Compound; Space group; Method; net magnetic moment μ [μB/atom]
Mo1 Ti4; I4/m; DFT-PBEsol; 0.00
Li2Y2FeS5; P-1; DFT (r2SCAN); 0.00
Se7 Sn3; C2/m; r2SCAN+rVV10; 0.00
C2 Ga1 Mo3; R-3m; DFT (r2SCAN); 0.00